Computed values

isolated slab with 3 metal-atom layers built from bulk non-polar Pbcn HfO2 in the (101) orientation, indices in the a, b, c = 4.9, 5.7, 5.2 Å setting, adsorbate-free
functional: r²SCAN+rVV10
remark: not checked against measurements; the film left that phase as it relaxed, and what it became depends on the search
excess energy per surface area (mean of both faces, relative to the crystal): 1.596 J/m²
energy relative to the bulk monoclinic (P21/c) phase: 1475.6 meV per cation
magnitude of the difference between its faces' vacuum levels: 0.01 eV